Computed values

GdPt3, (111) film, about 9 Å thick | PBEsol | magnetization M: 1.78 μ_B/atom
TiCd (P4/nmm), (100) surface, 4.3 Å film | r²SCAN | vacuum work function: 3.81 eV
ordered Zn0.4Cd0.6S0.8Te0.2 (I-4m2, no. 119), neutral V_Cd (next to 4 S), 30-atom supercell, referenced to the pure elements | PBE (remark: doubtful: it includes the strain energy of another functional's geometry) | defect formation enthalpy ΔH_f: 3.15 eV
ordered Al0.5Ga0.5As (P3m1, no. 156) | PBEsol | a-axis length: 4.011 Å | cell parameter along the c axis: 6.601 Å | density ρ: 4.452 g cm⁻³ | average nearest-neighbor distance ⟨d_NN⟩: 2.460 Å | mean nearest-neighbour (NN) distance of aluminum for a coordination number of 4: 2.459 Å
Sn3Rb (P63/mmc, no. 194), (0001) surface plane, 5.4-Å-thick slab | PBEsol | VBM depth below vacuum: 3.48 eV
RuNiSi2 (Pmn21) | PBEsol | lowest q = 0 optical phonon frequency ν_opt (minus sign if imaginary): 121.8 1/cm
IrTiO4 (Pmmm, no. 47), P_O (next to 1 Ir and 2 Ti), 1-in-16 replacement | PBE | substitution energy: 5.64 eV
Cd2BeMg2Te5 (R3m, no. 160) | PBE | lowest q = 0 optical phonon frequency ν_opt (minus sign if imaginary): 21.53 1/cm